Within LDA on r2SCAN+rVV10 geometries, a free-standing (111) film of 5 cation layers cut from cubic P-43m HfO2 (with 2 H2O taken up on each face per 44 Å² cell) (remark: the same calculation in r2SCAN+rVV10 missed its lab check; the film left that phase as it relaxed, and what it became depends on the search; the bare film was held to its symmetry) is found to have an energy change from the bare film (per H2O taken up, negative if favorable) of -1.820 eV. Within r2SCAN-D4//ωB97X-D3(BJ), the gas-phase dissociative ionization e⁻ + SiMe2(OEt)2 → SiMe2(OEt) + OEt⁺ (rearranged) + 2 e⁻ (remark: not checked against measurements) is found to have a thermochemical threshold energy at 0 K of 11.26 eV. Within HSE06 hybrid DFT, V_O with NH added, near the amorphous HfO2/amorphous InGa3Zn2O8 interface (0.2 Å into the a-HfO2 from interface 1) (remark: one site in one model) is found to have a net spin moment (charge state +1) of 1 μB and a largest Hirshfeld spin of one atom, on N (charge state +1) of 0.70 μB. A Ga atom (bonded to 4 O; 3.36 Å from the defect) at an O vacancy holding one H (charge +1; as H on metal; the missing O was bonded to 3 Ga; nearest metals Ga at 1.9 Å, Ga at 2.1 Å, Ga at 2.3 Å, In at 3.0 Å and Ga at 3.4 Å) in amorphous In-Ga-O with In:Ga = 1:5 was studied in r2SCAN meta-GGA (remark: such values missed their lab check; a learned potential made the glass), where its quadrupole coupling C_Q of ⁷¹Ga equals 19.9 MHz and its field-gradient asymmetry η equals 0.14. Within transition-state theory on RPBE//r2SCAN+rVV10, the reaction O-In(NMe2)2* + H2O → O-In(NMe2)(OH)* + HNMe2 (co-reactant's ligand exchange; following O-H* + In(NMe2)3 → O-In(NMe2)2* + HNMe2; the grafted In is bonded to one O and one OH of the surface) on amorphous InGaZnO4 with an areal OH density of 6.9 groups/nm² (surface supercell of 1.16 nm²) (remark: r2SCAN+rVV10 missed its lab check on barriers; a barrierless path may exist; one patch of a glass that a learned potential made; the products lie above the transition state) is found to have a log10 of the rate constant of crossing the barrier in s⁻¹ (from the adsorbed state, 100 °C) of 11.8, a log10 of the rate constant of crossing the barrier in s⁻¹ (from the adsorbed state, 200 °C) of 12.0, a log10 of the rate constant of crossing the barrier in s⁻¹ (from the adsorbed state, 300 °C) of 12.1 and a log10 of the rate constant of crossing the barrier in s⁻¹ (from the adsorbed state, 400 °C) of 12.2. MoO2Cl2 adsorbed on a full inhibitor layer of dichlorodimethylsilane (bound by SiMe2Cl2 + H* → SiC2H6Cl* + HCl; 2.6 per nm²), less one molecule per cell, on amorphous Si3N4 with surface densities of 4.3 NH2 and 4.3 NH per nm² (1.16 nm² surface unit cell, gas-phase pressure of 10 Pa) was studied in transition-state theory on optB88-vdW//r2SCAN+rVV10 (remark: not checked against measurements; one patch of a glass that a learned potential made; the slab has a lower form; with estimated vibrations), where its log10 of the equilibrium fractional coverage by the intact molecule, ignoring reactions (400 °C) equals -4.8. The etch step (*O)2SiF2 + Cl2(g) → (*O)SiClF2 + *OCl (Cl2 breaking the Si-O back bond) on hydroxylated (0001) surface of α-quartz SiO2 with 9.7 geminal Si-OH groups per nm² (in-plane cell area of 1.44 nm²) was studied in HSE06-D3(BJ)//r2SCAN+rVV10 with a ωB97M-V cluster correction (remark: not checked against measurements), where its adsorption energy before reaction (negative if bound) equals -0.32 eV. Within HSE06 on r2SCAN geometries, 4H-SiC (P63mc) with In on 2.78% of the Si sites (1.3×10²¹ cm⁻³) (periodic array of neutral dopants, site beside 4 C (hexagonal), at the undoped r2SCAN lattice, site symmetry 3m, no spin-orbit coupling) (remark: not checked against measurements) is found to have a theoretical band gap of the undoped host of 3.137 eV. Within ωB97M-V//ωB97X-D3(BJ), the gas-phase abstraction InCl3 + CH3 → InCl2 + CH3Cl (remark: this method missed its lab check on activation energies) is found to have an activation enthalpy at 298 K (from separated reactants, doublet path) of 60.0 kJ/mol. Within r2SCAN with semicore states, an O atom (bonded to 2 In and 1 Zn at 2.00 to 2.10 Å) in a-InGaZnO (In:Ga:Zn = 2:1:2) (no defects, quench #1) (remark: such values missed their lab check; a learned potential made the glass) is found to have a quadrupole coupling C_Q of ¹⁷O of -3.13 MHz. a free-standing (100) film of 6 cation layers cut from body-centred tetragonal (P42/mnm) GaN (indexed on a 5.5 × 5.5 × 3.2 Å cell, 2×1 cell, with 2 HF taken up on each face per 35 Å² cell) was studied in PBEsol on r2SCAN+rVV10 geometries (remark: not checked against measurements), where its surface energy (mean of both faces, relative to the crystal and free HF at 0 K) equals -0.66 J/m², its energy relative to the bulk wurtzite (P63mc) phase and free HF at 0 K equals -4.9 meV per cation, its energy of the crystal that it was cut from relative to the bulk wurtzite (P63mc) phase equals 114.1 meV per cation and its energy change from the bare film (per HF taken up, negative if favorable) equals -2.031 eV. the elementary step SiBrI2* + * → SiI2* + Br* on C54-TiSi2(111) with Si termination was studied in optB88-vdW//rev-vdW-DF2 (remark: not checked against measurements), where its reaction energy (each species adsorbed separately) equals -0.03 eV.